Calculated properties

With ωB97M-V/SMD//B3LYP-D4, we obtain for the aqueous cleavage of the Si-Si bond of SiHF2-SiH3 (a cluster model of silicon) by F⁻ (3 further explicit waters, etchant at 1 mol/L, associative path) (remark: this method missed its lab check; in ωB97M-V/SMD it lies below a neighboring minimum, so is no barrier from that side) a free energy of TS4 (2 hydrogen transfers) relative to the isolated reactants at 25 °C of 25.0 kJ mol⁻¹. With PBE0-D3(BJ)/SMD//B3LYP-D4, we obtain for Si-O hydrolysis of Si(NH<sub>2</sub>)<sub>3</sub>-OSiH<sub>3</sub> (SiON cluster model) by H2O(l) (associative pathway in pure water, 3 extra explicit H2O) (remark: this method missed its lab check) a Gibbs energy change from the isolated reactants to the fourth transition state (silicon–oxygen bond formation) at 25 °C of 48.1 kJ mol⁻¹, a free energy of the adduct INT4 relative to the isolated reactants at 25 °C of -13.3 kJ mol⁻¹, a relative free energy ΔG of the Si–O bond-breaking transition state TS5 at 25 °C (separated reactants taken as zero) of 32.3 kJ mol⁻¹ and a ΔG<sub>PC</sub> relative to isolated reactants (T = 25 °C) of -24.9 kJ mol⁻¹. Calculations on the aqueous cleavage of the Si-O bond of Si(NH2)(OH)2-OSiH3 (a cluster model of silicon oxynitride) by acid hydrolysis with H3O⁺ (3 further explicit waters, etchant at 1 mol/L, associative path) with r2SCAN-D4/SMD//B3LYP-D4 (remark: this method missed its lab check) yield a G<sub>rel</sub> of the 4th TS (Si–O bond-breaking step, 25 °C, separated reactants as reference) of 20.6 kJ mol⁻¹ and a ΔG<sub>PC</sub> relative to isolated reactants (T = 25 °C) of 3.8 kJ mol⁻¹. With PBE0-D3(BJ)/SMD//B3LYP-D4, we obtain for the aqueous cleavage of the Zr-O bond of Zr(OH)2F-OZr(OH)3 (a cluster model of ZrO2) by HF with H3O⁺ (3 further explicit waters, etchant at 1 mol/L, its parts already together, a path on which the metal first binds the new group) (remark: this method missed its lab check; includes the metal's uptake of water; the metal may hold too few waters; forms with a further bridge, which can be much lower, were left out) a G<sub>rel</sub> of the 4th TS (Zr–O bond-breaking step, 25 °C, separated reactants as reference) of -94.2 kJ mol⁻¹ and a ΔG<sub>PC</sub> relative to isolated reactants (T = 25 °C) of -106.2 kJ mol⁻¹. Calculations on the aqueous oxidation of the Si-H bond of Si(NH2)3-H (a cluster model of hydrogen-rich nitride or polysilazane) by H2O2 (stepwise oxidation mechanism, 3 additional explicit waters, etchant concentration 1 mol/L) with r2SCAN-D4/SMD//B3LYP-D4 (remark: this method missed its lab check; in ωB97M-V/SMD it lies below a neighboring minimum, so is no barrier from that side) yield a free energy of TS4 (2 hydrogen transfers) relative to the isolated reactants at 25 °C of 17.1 kJ mol⁻¹. With ωB97M-V/C-PCM//B3LYP-D4, we obtain for the aqueous cleavage of the Sb-O bond of Sb(OH)2-OSb(OH)2 (a cluster model of the native oxide of a III-V compound of Sb) by water (associative pathway in pure water, 3 extra explicit H2O) (remark: this method missed its lab check; no saddle was found, so a constrained structure stands in for it) a G<sub>rel</sub> of the 4th TS (Sb–O bond-breaking step, 25 °C, separated reactants as reference) of 29.2 kJ mol⁻¹. With ωB97M-V/C-PCM//B3LYP-D4, we obtain for the reaction of the H<sub>2</sub>F<sub>3</sub>⁻ anion with Si(OH)F<sub>2</sub>–OSiH<sub>3</sub> (model compound for SiO<sub>2</sub>) that cleaves the Si–O linkage in water (plus 3 explicit H2O, etchant conc. 1 M, proceeding associatively) (remark: this method missed its lab check; in ωB97M-V/SMD it lies below a neighboring minimum, so is no barrier from that side) a G(TS4) − G(separated reactants) for H transfer at 25 °C of -16.5 kJ mol⁻¹. With LC-ωPBE-D3(BJ)/SMD//B3LYP-D4, we obtain for the combined attack of H<sub>3</sub>PO<sub>4</sub>(aq) and H<sub>3</sub>O⁺(aq) that cleaves the Si–N bond in silicon nitride modeled as the cluster Si(NH<sub>2</sub>)<sub>2</sub>F-NHSiH<sub>3</sub> (associative mechanism, 3 additional explicit waters, preformed etchant complex at 1 mol/L) (remark: this method missed its lab check) a G(TS4) − G(separated reactants) for H transfer at 25 °C of -97.0 kJ mol⁻¹, a free energy of the adduct INT4 relative to the isolated reactants at 25 °C of -132.1 kJ mol⁻¹, a G<sub>rel</sub> of the 5th intermediate (adduct, T = 25 °C, referenced to separated reactants) of -145.0 kJ mol⁻¹, a Gibbs energy of the sixth activated complex (Si-N cleavage) minus the summed Gibbs energies of the isolated reactants at 25 °C of -94.5 kJ mol⁻¹ and a ΔG<sub>PC</sub> relative to isolated reactants (T = 25 °C) of -138.6 kJ mol⁻¹. Calculations on the silicon nitride wet-etch step in which aqueous H3O⁺ breaks the Si-N bond of the model cluster Si(NH2)3-NHSi(OH)3 by acid hydrolysis (3 additional explicit water molecules, 1 M etchant, associative mechanism) with ωB97M-V/SMD//B3LYP-D4 (remark: this method missed its lab check) yield a free energy of TS4 (3 hydrogen transfers) relative to the isolated reactants at 25 °C of -10.7 kJ mol⁻¹, a free energy of the adduct INT4 relative to the isolated reactants at 25 °C of -50.0 kJ mol⁻¹, a G<sub>rel</sub> (TS5, H transfer, 25 °C, zero at separated reactants) of -39.5 kJ mol⁻¹, a G<sub>rel</sub> of the 5th intermediate (adduct, T = 25 °C, referenced to separated reactants) of -45.9 kJ mol⁻¹, a Gibbs energy of the sixth activated complex (Si-N cleavage) minus the summed Gibbs energies of the isolated reactants at 25 °C of -30.3 kJ mol⁻¹ and a ΔG<sub>PC</sub> relative to isolated reactants (T = 25 °C) of -133.6 kJ mol⁻¹. With PBE0-D3(BJ)/SMD//B3LYP-D4, we obtain for H<sub>3</sub>O⁺-assisted hydrolysis of SiF<sub>3</sub>–OSi(OH)<sub>2</sub>F (a cluster mimicking SiO<sub>2</sub>) at the Si–O bond in water (plus 3 explicit H2O, etchant conc. 1 M, proceeding associatively) (remark: this method missed its lab check; probably too high, as the hydronium must stay beside the bond) a G<sub>rel</sub> of the 4th TS (Si–O bond-breaking step, 25 °C, separated reactants as reference) of 68.0 kJ mol⁻¹ and a ΔG<sub>PC</sub> relative to isolated reactants (T = 25 °C) of 46.2 kJ mol⁻¹. With ωB97M-V/C-PCM//B3LYP-D4, we obtain for the aqueous cleavage of the Si-N bond of Si(NH2)F2-NHSiH3 (a cluster model of silicon nitride) by water (3 further explicit waters, in pure water, associative path) (remark: this method missed its lab check) a Gibbs energy change from the isolated reactants to the fourth transition state (silicon–oxygen bond formation) at 25 °C of 13.7 kJ mol⁻¹, a free energy of the adduct INT4 relative to the isolated reactants at 25 °C of 3.6 kJ mol⁻¹, a relative Gibbs free energy of TS5 (2 H transfers, 25 °C, separated reactants = 0) of 27.4 kJ mol⁻¹, a G<sub>rel</sub> of the 5th intermediate (adduct, T = 25 °C, referenced to separated reactants) of -42.2 kJ mol⁻¹, a Gibbs energy of the sixth activated complex (Si-N cleavage) minus the summed Gibbs energies of the isolated reactants at 25 °C of -21.8 kJ mol⁻¹ and a ΔG<sub>PC</sub> relative to isolated reactants (T = 25 °C) of -54.6 kJ mol⁻¹. With LC-ωPBE-D3(BJ)/SMD//B3LYP-D4, we obtain for the aqueous Ti(OH)<sub>3</sub>-OTi(OH)<sub>3</sub> + H<sub>3</sub>PO<sub>4</sub> reaction (Ti–O cleavage, TiO<sub>2</sub> cluster model) (3 added explicit waters, c(etchant) = 1 mol/L, via initial addition of the new group to the metal) (remark: this method missed its lab check; in ωB97M-V/SMD it lies below a neighboring minimum, so is no barrier from that side; includes the metal's uptake of water; the metal may hold too few waters; forms with a further bridge, which can be much lower, were left out) a G<sub>rel</sub> of the 4th TS (Ti–O bond-breaking step, 25 °C, separated reactants as reference) of 6.1 kJ mol⁻¹. With r2SCAN-D4/SMD//B3LYP-D4, we obtain for hydrolysis of the Ge–O bond of Ge(OH)<sub>3</sub>-OSi(OH)<sub>3</sub> (a cluster model of SiGe oxide) in aqueous solution (associative pathway in pure water, 3 extra explicit H2O) (remark: this method missed its lab check; the vibrations don't confirm a saddle) a G<sub>rel</sub> of the 4th TS (Ge–O bond-breaking step, 25 °C, separated reactants as reference) of 32.5 kJ mol⁻¹. With r2SCAN-D4/SMD//B3LYP-D4, we obtain for aqueous Si–N cleavage of the Si(NH<sub>2</sub>)<sub>3</sub>-NH<sub>2</sub> cluster model of SiN_x with water as the reactant and H<sub>2</sub>SO<sub>4</sub> as the promoter (associative mechanism, 3 additional explicit waters, preformed etchant complex at 1 mol/L) (remark: this method missed its lab check) a G<sub>rel</sub> of the 4th TS (Si–N bond-breaking step, 25 °C, separated reactants as reference) of -82.3 kJ mol⁻¹ and a ΔG<sub>PC</sub> relative to isolated reactants (T = 25 °C) of -186.8 kJ mol⁻¹. With PBE0-D3(BJ)/SMD//B3LYP-D4, we obtain for the aqueous cleavage of the Si-N bond of Si(NHSiH3)2(OH)-NHSiH3 (a cluster model of silicon nitride) by water (helped by NH3) (3 further explicit waters, etchant at 1 mol/L, associative path) (remark: this method missed its lab check; in ωB97M-V/SMD it lies below a neighboring minimum, so is no barrier from that side) a G<sub>rel</sub> of the 4th TS (Si–N bond-breaking step, 25 °C, separated reactants as reference) of 38.6 kJ mol⁻¹. With r2SCAN-D4/SMD//B3LYP-D4, we obtain for the Si-N bond-breaking reaction in wet etching of silicon nitride by aqueous F⁻ (cluster model Si(NH<sub>2</sub>)(OH)<sub>2</sub>-NH<sub>2</sub>) (plus 3 explicit H2O, etchant conc. 1 M, proceeding associatively) (remark: this method missed its lab check) a G<sub>rel</sub> of the 4th TS (Si–N bond-breaking step, 25 °C, separated reactants as reference) of 19.6 kJ mol⁻¹ and a ΔG<sub>PC</sub> relative to isolated reactants (T = 25 °C) of -27.1 kJ mol⁻¹.